Simulation summary

Mg2La (P63/mmc), Cd substituting for Mg (site 1 of 2), 1 in 24 | DFT (PBEsol) | substitution energy: -0.49 eV
BaSrAl4 (F-43m) | r2SCAN meta-GGA | density of states within about 0.4 eV of the Fermi level: 0.472 states/eV per atom